r2SCAN predicts that CaCoC (#14) has a formation energy of -0.12 eV/atom.